PBEsol gives ZnPt in P213 an energy of formation of -0.44 eV/atom.
r2SCAN gives the (100) facet of GaSb (gallium antimonide) in I-4m2, tetragonal (d_slab = 13.9 Å) (remark: doubtful: it includes the strain energy of another functional's geometry) a surface energy of 0.39 J/m2.
SCAN predicts that the (100) facet of Ga2AlP3 (gallium aluminum phosphide) in Imm2, orthorhombic (d_slab = 3.9 Å) has an ionization energy of 6.01 eV.
Experimentally, Si3N4 (phase not stated) has a mean surface energy of 1.8 J/m² (powder, clean, not oxidised). PBEsol predicts that beta-Si3N4(0001) in P63/m, hexagonal (d_slab = 5.8 Å) has a surface energy of 2.79 J/m2.